First-principles data

* clean Ir(111), C atom (in C4MoO4; bonded to O and Mo; one of 3 alike) of reacted Mo(CO)6 (split into C4MoO4 (on Ir) and 2 × CO (on Ir)), at a coverage of 0.98/nm²: r²SCAN on r²SCAN+rVV10 geometries (remark: other products may be lower) Bader charge of C (ground state) 0.89 e, Bader charge of C (with the core hole, counting its charge) 0.27 e, adsorbate's gain of Bader electrons with the core hole (which overstates the charge transfer) 0.91, range of the initial-state C 1s shifts over the like atoms (highest less lowest) 0.31 eV
* amorphous InGaZnO4 with 6.9 OH per nm², C atom (in C5HF6O2; bonded to O and 2 C; one of 2 alike) of reacted hexafluoroacetylacetone (enol) (split into C5HF6O2 (on Ga) and H (on O)), coverage 0.86 per nm²: r²SCAN on r²SCAN+rVV10 geometries (remark: one small patch, and a learned potential made the glass; the surface is metastable, as it has a lower form; other products may be lower; less sure, as electrons probably drifted into a level that the hole pulls down) Bader charge of C (with the core hole, counting its charge) -0.33 e, adsorbate's gain of Bader electrons with the core hole (which overstates the charge transfer) 0.29